DFT results

SevenNet-0 (machine-learned potential) run on Ge2Ti2V (space group P4/mbm) (remark: without LO-TO splitting) finished: top zone-centre optical mode = 269 cm^-1